Simulation summary

| Formula | Symmetry | System | Functional | Result | lab value |
|---|---|---|---|---|---|
| tetragonal BaIrTe<sub>2</sub> | P4/nmm | - | PBEsol | heat of formation -0.82 eV/atom | - |
| tetragonal Cu<sub>2</sub>MoTe<sub>4</sub> | I-42m | - | r2SCAN | magnetization M 0.00 μ_B/atom | - |
| tetragonal LuAgTe<sub>2</sub> | P-42<sub>1</sub>m | neutral tellurium vacancy (V<sub>Te</sub>) | r2SCAN+rVV10 | change in net spin moment caused by a single vacancy 0.00 μB | - |
| monoclinic NbIr<sub>3</sub>PdAl | C2/m | - | r2SCAN | heat of formation -0.71 eV/atom | - |
| monoclinic FeRuIrGe(010) slab | P2<sub>1</sub>/m | - | r2SCAN | surface formation energy 1.83 J m⁻² | - |
| Cu2Ti5O11 | P-1 | - | r2SCAN | heat of formation -2.79 eV/atom | - |
| Nb4O9 | P4/m | - | r2SCAN | atomic volume 16.0 Å3/atom | - |
| orthorhombic CaSn<sub>2</sub>O<sub>4</sub> | Imma | - | r2SCAN | shear modulus of elasticity 19 GPa; Young's modulus 53 GPa | - |
| tetragonal V<sub>3</sub>F<sub>14</sub> | I4/m | - | HSE06 | calculated direct gap E<sub>g</sub>^dir 3.60 eV | - |
| orthorhombic CsBe<sub>2</sub>Al<sub>2</sub>SbTe<sub>4</sub> | C222 | - | HSE06+D3 | heat of formation -0.40 eV/atom | - |
| monoclinic InGaI<sub>3</sub>(010) slab | P2<sub>1</sub>/c | - | r2SCAN+rVV10 | surface formation energy 0.17 J m⁻² | - |
| tetragonal CoNiSi<sub>4</sub> | P4/mmm | - | r2SCAN | ρ 5.03 g cm⁻³; energy relative to the most stable decomposition products -27 meV atom⁻¹; cohesive energy of the solid 5.10 eV/atom; total DOS at the Fermi energy 0.17 per eV per atom | - |
| cubic Ti<sub>6</sub>RhIn | Pm-3 | - | r2SCAN | ρ 6.22 g cm⁻³; energy relative to the most stable decomposition products 70 meV atom⁻¹; cohesive energy of the solid 4.76 eV/atom; total DOS at the Fermi energy 0.79 per eV per atom | - |
| tetragonal Pb<sub>3</sub>O<sub>4</sub> | P4<sub>2</sub>/mbc | - | r2SCAN | ionisation energy of a hydrogen-like donor 28.5 meV; hydrogenic donor radius 16.3 Å; static permittivity ε<sub>s</sub> in the screened Coulomb potential of a point charge 15.6 | - |
| tetragonal Ti<sub>2</sub>SnO<sub>6</sub> | I4<sub>1</sub>/amd | - | r2SCAN+U | calculated direct gap E<sub>g</sub>^dir 2.99 eV | - |
| alpha-quartz SiO2 | P3221 | - | r2SCAN+U | heat of formation -3.12 eV/atom | formation enthalpy = -910.9 kJ/mol, or -3.147 eV/atom (low quartz (α-quartz), 298 K) |
| tetragonal Li<sub>4</sub>OBrCl | P4/nmm | - | HSE06 | calculated bandgap energy 6.31 eV | - |
| monoclinic Ca<sub>3</sub>Ga<sub>2</sub>P<sub>4</sub> | C2/c | - | HSE06 | calculated direct gap E<sub>g</sub>^dir 1.78 eV; calculated band-gap energy (incl. SOC) 1.68 eV | - |
| Cu3Ga4Se8 | Pm | - | r2SCAN+rVV10 | compression modulus 57 GPa | - |
| orthorhombic LiCu<sub>2</sub>PS<sub>4</sub> | Pmn2<sub>1</sub> | - | r2SCAN | shear modulus of elasticity 29 GPa; Young's modulus 75 GPa | - |
| monoclinic In<sub>23</sub>TcAs<sub>7</sub>Te<sub>24</sub>Se | Cm | - | r2SCAN+rVV10 | heat of formation -0.36 eV/atom | - |
| rhombohedral Zr<sub>2</sub>N<sub>3</sub>H<sub>2</sub>(0001) slab | R-3m | - | rev-vdW-DF2 | electron work function 2.80 eV | - |
| monoclinic AgCu<sub>2</sub>O<sub>4</sub> | P2<sub>1</sub>/c | - | r2SCAN | ρ 6.14 g cm⁻³; energy relative to the most stable decomposition products 91 meV atom⁻¹; cohesive energy of the solid 3.57 eV/atom; total DOS at the Fermi energy 0.23 per eV per atom | - |
| orthorhombic Y<sub>2</sub>SnSb(111) slab | Cmcm | - | r2SCAN | surface formation energy 0.70 J m⁻² | - |